crystal, system, theory, remark, result
V_O with NH added near the interface between amorphous HfO2 and monolayer WSe2, 2.0 Å from interface 1 on the amorphous HfO2 side, HSE06+D3(BJ), one site in one model; a metastable level; the passivant doesn't stay bonded at the defect; this method missed its lab check, thermodynamic charge transition level ε(-1/-2) relative to the valence band maximum of monolayer WSe2 0.00 eV
Se vacancy decorated with F near the amorphous Al2O3/monolayer WSe2 interface, d = 1.6 Å from interface 1 into ML WSe2, r2SCAN+rVV10, one site in one model; one charge is only metastable; includes a wider rearrangement of the stack; the same calculation in HSE06 missed its lab check, thermodynamic charge transition level ε(0/-1) relative to the valence band maximum of monolayer WSe2 -0.46 eV